DFT results

We ran DFT (r2SCAN) on Ba2Au4In2Ga (I4/mmm) and found that its imaginary part of the interband dielectric function at 3 eV is 9.2 and its imaginary part of the interband dielectric function at 5 eV is 4.9. We ran DFT (r2SCAN) on Cu₃ZnTe₄ (#215) and found that its imaginary part of the interband dielectric function at 0.5 eV is 97, its imaginary part of the interband dielectric function at 0.75 eV is 33, its imaginary part of the interband dielectric function at 1 eV is 9.7, its imaginary part of the interband dielectric function at 1.25 eV is 5.1, its imaginary part of the interband dielectric function at 1.5 eV is 2.6 and its imaginary part of the interband dielectric function at 2 eV is 1.2. When MgAg₄In (#12) is calculated with DFT (r2SCAN), the imaginary part of the interband dielectric function at 0.5 eV is 32, the imaginary part of the interband dielectric function at 0.75 eV is 42, the imaginary part of the interband dielectric function at 1 eV is 26, the imaginary part of the interband dielectric function at 1.25 eV is 13, the imaginary part of the interband dielectric function at 1.5 eV is 10 and the imaginary part of the interband dielectric function at 2 eV is 9.9. We ran DFT (r2SCAN) on Ca8Mg2Ir (C2/m) and found that its imaginary part of the interband dielectric function at 3 eV is 4.0 and its imaginary part of the interband dielectric function at 5 eV is 2.9. We ran DFT (r2SCAN) on Sc₃IrZn₂ (#65) and found that its imaginary part of the interband dielectric function at 0.5 eV is 49, its imaginary part of the interband dielectric function at 0.75 eV is 33, its imaginary part of the interband dielectric function at 1 eV is 23, its imaginary part of the interband dielectric function at 1.25 eV is 22, its imaginary part of the interband dielectric function at 1.5 eV is 19 and its imaginary part of the interband dielectric function at 2 eV is 16. We ran DFT (r2SCAN) on Ti₃Sb (#223) and found that its imaginary part of the interband dielectric function at 3 eV is 11 and its imaginary part of the interband dielectric function at 5 eV is 7.2. We ran DFT (r2SCAN) on Mg₃Pd₂PtZn₃ (#189) and found that its imaginary part of the interband dielectric function at 3 eV is 10 and its imaginary part of the interband dielectric function at 5 eV is 5.2. When YPd₅Ga₂ (#71) is calculated with DFT (r2SCAN), the imaginary part of the interband dielectric function at 0.5 eV is 37, the imaginary part of the interband dielectric function at 0.75 eV is 40, the imaginary part of the interband dielectric function at 1 eV is 35, the imaginary part of the interband dielectric function at 1.25 eV is 28, the imaginary part of the interband dielectric function at 1.5 eV is 29 and the imaginary part of the interband dielectric function at 2 eV is 22. When SrAg₂GaS₄ (#121) is calculated with DFT (r2SCAN), the imaginary part of the interband dielectric function at 0.5 eV is 8.8, the imaginary part of the interband dielectric function at 0.75 eV is 11, the imaginary part of the interband dielectric function at 1 eV is 3.0, the imaginary part of the interband dielectric function at 1.25 eV is 1.2, the imaginary part of the interband dielectric function at 1.5 eV is 1.5 and the imaginary part of the interband dielectric function at 2 eV is 2.2. When RuPd (#129) is calculated with DFT (r2SCAN), the imaginary part of the interband dielectric function at 3 eV is 19 and the imaginary part of the interband dielectric function at 5 eV is 4.5. When Y7Pt2S2 (Imm2) is calculated with DFT (r2SCAN), the imaginary part of the interband dielectric function at 3 eV is 6.7 and the imaginary part of the interband dielectric function at 5 eV is 7.8. We ran DFT (r2SCAN) on MnFe₄IrSi₂ (#115) and found that its imaginary part of the interband dielectric function at 0.5 eV is 51, its imaginary part of the interband dielectric function at 0.75 eV is 31, its imaginary part of the interband dielectric function at 1 eV is 23, its imaginary part of the interband dielectric function at 1.25 eV is 24, its imaginary part of the interband dielectric function at 1.5 eV is 24 and its imaginary part of the interband dielectric function at 2 eV is 21. We ran DFT (r2SCAN) on CaRh₂Ga₉ (#191) and found that its imaginary part of the interband dielectric function at 3 eV is 18 and its imaginary part of the interband dielectric function at 5 eV is 7.7. We ran DFT (r2SCAN) on La₂PdAu₃As₄ (#115) and found that its imaginary part of the interband dielectric function at 3 eV is 12 and its imaginary part of the interband dielectric function at 5 eV is 7.5. When Pd₅Se (#12) is calculated with DFT (r2SCAN), the imaginary part of the interband dielectric function at 0.5 eV is 64, the imaginary part of the interband dielectric function at 0.75 eV is 54, the imaginary part of the interband dielectric function at 1 eV is 49, the imaginary part of the interband dielectric function at 1.25 eV is 38, the imaginary part of the interband dielectric function at 1.5 eV is 29 and the imaginary part of the interband dielectric function at 2 eV is 20. We ran DFT (r2SCAN) on Nb2NiIr5 (Amm2) and found that its imaginary part of the interband dielectric function at 3 eV is 35 and its imaginary part of the interband dielectric function at 5 eV is 13. When ZrCl₃ (zirconium trichloride) (#193) is calculated with r2SCAN+rVV10, the imaginary part of the interband dielectric function at 0.5 eV is 0.60, the imaginary part of the interband dielectric function at 0.75 eV is 0.24, the imaginary part of the interband dielectric function at 1 eV is 0.11, the imaginary part of the interband dielectric function at 1.25 eV is 0.07, the imaginary part of the interband dielectric function at 1.5 eV is 0.05 and the imaginary part of the interband dielectric function at 2 eV is 0.03. When TiCu₂Al₃ (#65) is calculated with DFT (r2SCAN), the imaginary part of the interband dielectric function at 3 eV is 17 and the imaginary part of the interband dielectric function at 5 eV is 10. When HfTaNb₃ (#63) is calculated with DFT (r2SCAN), the imaginary part of the interband dielectric function at 0.5 eV is 125, the imaginary part of the interband dielectric function at 0.75 eV is 49, the imaginary part of the interband dielectric function at 1 eV is 26, the imaginary part of the interband dielectric function at 1.25 eV is 19, the imaginary part of the interband dielectric function at 1.5 eV is 14 and the imaginary part of the interband dielectric function at 2 eV is 9.1. We ran DFT (r2SCAN) on LaNiZn₂ (#160) and found that its imaginary part of the interband dielectric function at 0.5 eV is 62, its imaginary part of the interband dielectric function at 0.75 eV is 62, its imaginary part of the interband dielectric function at 1 eV is 39, its imaginary part of the interband dielectric function at 1.25 eV is 32, its imaginary part of the interband dielectric function at 1.5 eV is 23 and its imaginary part of the interband dielectric function at 2 eV is 12. We ran DFT (r2SCAN) on Zr₃Rh₄Si₄ (#71) and found that its imaginary part of the interband dielectric function at 3 eV is 15 and its imaginary part of the interband dielectric function at 5 eV is 8.7. We ran DFT (r2SCAN) on SnTaS₂ (#187) and found that its imaginary part of the interband dielectric function at 3 eV is 8.6 and its imaginary part of the interband dielectric function at 5 eV is 9.1. We ran DFT (r2SCAN) on BaMg2Pb2 (P4/nmm) and found that its imaginary part of the interband dielectric function at 3 eV is 17 and its imaginary part of the interband dielectric function at 5 eV is 4.4. When Zr₄PdPt (#124) is calculated with DFT (r2SCAN), the imaginary part of the interband dielectric function at 3 eV is 14 and the imaginary part of the interband dielectric function at 5 eV is 9.5.